- polar orthorhombic (Pca21) ZrO2 with Mg on 3.12% of the cation sites and compensating vacancies on 1.56% of the O sites, stress-free, one quasi-random Zr31MgO63 cell, lowest unconstrained path found for polarization reversal in 32 formula units: LDA (remark: not checked against measurements) ferroelectric switching barrier 22.6 meV per formula unit
- polar Pca2₁ orthorhombic ZrO₂, (001) film, biaxial strain ε = -1%, uniform switching, oxygen passing through the cation planes via the Pbcm structure: HSE06 on r2SCAN+rVV10 geometries (remark: not checked against measurements) ferroelectric switching barrier 160.7 meV per formula unit
- w-AlN:Ga with Ga at 33.3% of cation sites, unstressed, one Al₃₂Ga₁₆N₄₈ SQS, uniform polarity inversion across the flat-layer hexagonal state: r2SCAN+rVV10 (remark: not checked against measurements) ferroelectric switching barrier 347.7 meV per formula unit, energy of the switched state referenced to the as-built state, dopants staying on the same sites 0.0 meV per formula unit
- wz-GaN, film orientation (0001), biaxial strain +1%, switching path: uniform, via layered hexagonal: PBEsol (remark: not checked against measurements) ferroelectric switching barrier 509.9 meV per formula unit
- polar orthorhombic Hf₀.₂₅Zr₀.₇₅O₂ with Ce substituting for 3.12% of the cations, no applied stress, Zr₂₄Hf₇CeO₆₄ quasirandom supercell (one configuration), homogeneous reversal via polar-spacer layer interchange: r2SCAN (remark: not checked against measurements; another path to the same state is lower) ferroelectric switching barrier 70.8 meV per formula unit
- w-GaN:Y with Y at 16.7% of cation sites, uniform switching path through layered-hexagonal, (0001) film, ε_biax = -3%, one quasirandom Ga₄₀Y₈N₄₈ cell: r2SCAN+rVV10 (remark: not checked against measurements) ferroelectric switching barrier 551.1 meV per formula unit, energy of the switched state referenced to the as-built state, dopants staying on the same sites 4.7 meV per formula unit
- polar orthorhombic HfO₂ with Sn substituting for 18.8% of the cations, zero external stress, single Hf₂₆Sn₆O₆₄ SQS cell, lowest-lying free (unconstrained) switching path found, 32-f.u. cell: r2SCAN (remark: not checked against measurements; the path passes a structure below both polar states; the saddle is unconfirmed; its saddle is one of uniform reversal) ferroelectric switching barrier 7.3 meV per formula unit
- wurtzite-type AlN with magnesium substituted on 25% and tantalum on 12.5% of the cation sites, uniform switching path through layered-hexagonal, (0001) film, ε_biax = 0%, one quasirandom Al₃₀Mg₁₂Ta₆N₄₈ cell: r2SCAN (remark: not checked against measurements) ferroelectric switching barrier 235.1 meV per formula unit, energy of the switched state referenced to the as-built state, dopants staying on the same sites -0.4 meV per formula unit, ½ΔP on switching, c-axis component 122.4 μC/cm²
- Si-doped wurtzite GaN with Si on 6.25% of cation sites and charge-compensating vacancies on 2.08% of cation sites, zero external stress, single Ga₄₄Si₃N₄₈ SQS cell, lowest-lying free (unconstrained) switching path found, 48-f.u. cell: r2SCAN+rVV10 (remark: not checked against measurements) ferroelectric switching barrier 97.8 meV per formula unit
- polar orthorhombic (space group No. 29) HfO₂ co-substituted with Y (3.12% of cation sites) and Gd (3.12% of cation sites) plus compensating O-site vacancies (1.56% of O sites), no applied stress, one quasirandom Hf₃₀YGdO₆₃ supercell, single-domain homogeneous reversal, Pbcm-mediated, O crossing from one side of the cation planes to the other: HSE06 on r2SCAN+rVV10 geometries (remark: not checked against measurements) ferroelectric switching barrier 189.6 meV per formula unit
- wurtzite Al0.83Sc0.17N with La on 2.08% of the cation sites, stress-free, one quasi-random Al39Sc8LaN48 cell, uniform polarization reversal through the layered hexagonal structure: LDA (remark: not checked against measurements) ferroelectric switching barrier 129.9 meV per formula unit, energy of the switched state referenced to the as-built state, dopants staying on the same sites 2.4 meV per formula unit, ½ΔP on switching, c-axis component 123.3 μC/cm²
- wurtzite Ga0.75Sc0.25N with Al on 33.3% of the cation sites, stress-free, one quasi-random Ga20Al16Sc12N48 cell, uniform polarization reversal through the layered hexagonal structure: LDA (remark: not checked against measurements) ferroelectric switching barrier 179.5 meV per formula unit, energy of the switched state referenced to the as-built state, dopants staying on the same sites 2.3 meV per formula unit
- ZrO₂:Sc (Pca2₁, 6.25% cation-site substitution, 1.56% of O sites vacant for charge balance), (111)-oriented film at +2% epitaxial strain, biaxial, one Zr₃₀Sc₂O₆₃ special quasirandom structure, uniform switching in which polar layers become spacers and vice versa: r2SCAN+rVV10 (remark: not checked against measurements) ferroelectric switching barrier 18.0 meV per formula unit, energy of the switched state referenced to the as-built state, dopants staying on the same sites 5.5 meV per formula unit, ½ΔP on switching, c-axis component 42.6 μC/cm², out-of-plane Ps 24.2 μC/cm²
- HfO₂:Pb (Pca2₁, 6.25% cation-site substitution, 3.12% of O sites vacant for charge balance), no applied stress, Hf₃₀Pb₂O₆₂ quasirandom supercell (one configuration), homogeneous reversal via polar-spacer layer interchange: r2SCAN (remark: not checked against measurements) ferroelectric switching barrier 78.9 meV per formula unit, energy of the switched state referenced to the as-built state, dopants staying on the same sites 54.6 meV per formula unit, ½ΔP on switching, c-axis component 44.7 μC/cm²
- W-substituted orthorhombic Pca2_1 Hf₀.₅Zr₀.₅O₂ (W on 12.5% of cation sites) compensated by vacancies on 6.25% of cation sites, no applied stress, one quasirandom Zr₁₄Hf₁₂W₄O₆₄ supercell, single-domain homogeneous reversal by way of the T phase (P4_2/nmc): r2SCAN+rVV10 (remark: not checked against measurements; the polar phase is strongly distorted; the tetragonal structure is distorted) ferroelectric switching barrier 68.1 meV per formula unit, energy of the switched state referenced to the as-built state, dopants staying on the same sites 24.1 meV per formula unit, ½ΔP on switching, c-axis component 37.7 μC/cm²
- polar orthorhombic (Pca21) ZrO2 with La on 6.25% of the cation sites and Ta on 6.25% of the cation sites, stress-free, one quasi-random Zr28La2Ta2O64 cell, uniform polarization reversal with oxygen crossing the cation planes, through Pbcm: r2SCAN (remark: not checked against measurements) ferroelectric switching barrier 130.3 meV per formula unit, energy of the switched state referenced to the as-built state, dopants staying on the same sites 0.0 meV per formula unit, ½ΔP on switching, c-axis component 68.9 μC/cm²
- w-Al₀.₆₇Sc₀.₃₃N:La with La at 16.7% of cation sites, unstressed, one Al₂₄Sc₁₆La₈N₄₈ SQS, uniform polarity inversion across the flat-layer hexagonal state: PBEsol (remark: not checked against measurements) ferroelectric switching barrier 115.5 meV per formula unit, energy of the switched state referenced to the as-built state, dopants staying on the same sites 1.6 meV per formula unit, ½ΔP on switching, c-axis component 94.3 μC/cm²
- Pca2_1 ZrO₂:Si with 3.12% Si on the cation sublattice and 3.12% uncompensated O vacancies on the O sublattice, no applied stress, one quasirandom Zr₃₁SiO₆₂ supercell, single-domain homogeneous reversal, Pbcm-mediated, O crossing from one side of the cation planes to the other: LDA (remark: not checked against measurements) ferroelectric switching barrier 119.3 meV per formula unit, energy of the switched state referenced to the as-built state, dopants staying on the same sites 19.9 meV per formula unit, ½ΔP on switching, c-axis component 70.0 μC/cm²
- polar orthorhombic Hf₀.₅Zr₀.₅O₂ with Ge substituting for 6.25% of the cations, Hf₁₅Zr₁₅Ge₂O₆₄ SQS (one configuration), (001) film strained biaxially by -2%, collective polarization reversal, o-t-o path: HSE06 on r2SCAN+rVV10 geometries (remark: not checked against measurements) ferroelectric switching barrier 36.6 meV per formula unit
- Gd/Nb co-substituted Pca2₁ Hf₀.₅Zr₀.₅O₂ (Gd on 12.5% of cation sites, Nb on 12.5% of cation sites), zero external stress, single Hf₁₂Zr₁₂Gd₄Nb₄O₆₄ SQS cell, lowest-lying free (unconstrained) switching path found, 32-f.u. cell: LDA (remark: not checked against measurements) ferroelectric switching barrier 20.2 meV per formula unit
- polar orthorhombic (Pca21) Hf0.25Zr0.75O2, stress-free, one quasi-random Zr24Hf8O64 cell, uniform polarization reversal with the polar and spacer layers swapping roles: HSE06 on r2SCAN+rVV10 geometries (remark: not checked against measurements; may be too low, as this method's own top may lie elsewhere; another path to the same state is lower) ferroelectric switching barrier 51.2 meV per formula unit
- polar orthorhombic (space group No. 29) HfO₂ co-substituted with La (6.25% of cation sites) and Sc (6.25% of cation sites) plus compensating O-site vacancies (3.12% of O sites), no applied stress, Hf₂₈La₂Sc₂O₆₂ quasirandom supercell (one configuration), homogeneous reversal via polar-spacer layer interchange: PBEsol (remark: not checked against measurements) ferroelectric switching barrier 55.7 meV per formula unit, energy of the switched state referenced to the as-built state, dopants staying on the same sites 20.7 meV per formula unit, ½ΔP on switching, c-axis component 44.2 μC/cm²
- wurtzite-type GaN with calcium substituted on 12.5% and hafnium on 12.5% of the cation sites, zero external stress, single Ga₃₆Ca₆Hf₆N₄₈ SQS cell, lowest-lying free (unconstrained) switching path found, 48-f.u. cell: PBEsol (remark: not checked against measurements) ferroelectric switching barrier 69.1 meV per formula unit
- wurtzite AlN with Be on 8.33% of the cation sites and O on 8.33% of the anion sites, stress-free, one quasi-random Al44Be4N44O4 cell, uniform polarization reversal through the layered hexagonal structure: r2SCAN+rVV10 (remark: not checked against measurements) ferroelectric switching barrier 220.6 meV per formula unit, energy of the switched state referenced to the as-built state, dopants staying on the same sites -0.7 meV per formula unit, ½ΔP on switching, c-axis component 133.8 μC/cm²